First-principles data

Mn$_6$ZnGeN$_2$ (P4/mmm), neutral Zn-on-Ge antisite defect, supercell size: 40 atoms by DFT (r2SCAN) => average outward relaxation of the first-neighbor shell around the defect -0.013 Å, largest displacement of a host atom 0.017 Å
Sb4Se3Te3 (Immm), (010) surface, 9.1 Å film by HISS => calculated energy gap 0.00 eV; vs measured: bulk Sb2Se1.5Te1.5 (alloy): optical gap = 0.09 eV (optical properties)
ordered Hg$_{0.2}$Zn$_{0.8}$Te(100) slab (I$\bar{4}$m2), d$_{slab}$ = 4.4 Å by HSEsol => calculated minimum direct band gap 2.543 eV
corundum-type indium sesquioxide, Re replacing In, substituted fraction x = 1/16 by DFT (PBEsol) (remark: doubtful: the moment doesn't fit the electron count, so bands are partly filled on this k-mesh) => calculated largest spacing between adjacent energy levels near the Fermi level 1.136 eV, calculated gap between the highest occupied and lowest unoccupied levels 0.000 eV; vs measured: undoped In2O3 (corundum type, R-3c): band gap = 3.0 eV (approximate)